Simulation summary

Formula, Space group, Functional, Bulk modulus [GPa]
InO, Pbca, r2SCAN meta-GGA, 36
MgZn4S5, "I-4, tetragonal", r2SCAN+rVV10, 77
half-Heusler YNiSb, -, r2SCAN meta-GGA, 98
AgCdVO4, "Pnma, orthorhombic", r2SCAN meta-GGA, 105
Ti8N7, "Fm-3m, cubic", r2SCAN meta-GGA, 264
niobium triiodide (NbI3), "Pmmn, orthorhombic", r2SCAN+rVV10, 16
KGeSb, "R-3m, rhombohedral", r2SCAN+rVV10, 31
CuScTe2, "P3m1, trigonal", r2SCAN+rVV10, 63
BaCoN, Pnma, r2SCAN meta-GGA, 54
LuMo2O6, "Pna21, orthorhombic", r2SCAN+U, 187
ZrAt2, "P63/mmc, hexagonal", r2SCAN+D4, 25
Lu2CoMnO6, "P21/c, monoclinic", r2SCAN+U, 196
Ti4Ag9C3, "R-3m, rhombohedral", r2SCAN meta-GGA, 122
TaWReBe, F-43m, r2SCAN meta-GGA, 243
AlTiCl6, "P-31m, trigonal", r2SCAN+U+rVV10, 16
ScMgGaAl5, P4/mmm, DFT (PBEsol), 79
GaSn2Si2, "I-4, tetragonal", r2SCAN+rVV10, 61
LaTh2CuAs4, "I-42d, tetragonal", r2SCAN meta-GGA, 85
zinc antimonite (ZnSb2O4), "C2/m, monoclinic", r2SCAN+rVV10, 39
GeSbTe3, "R-3, rhombohedral", r2SCAN+rVV10, 25
Rh3PbSn2, "P-62m, hexagonal", r2SCAN meta-GGA, 140
CaIn4Se7, C2, r2SCAN meta-GGA, 24
Y4C7, "P21/c, monoclinic", r2SCAN meta-GGA, 118
AuSbS2, "P21/c, monoclinic", r2SCAN meta-GGA, 20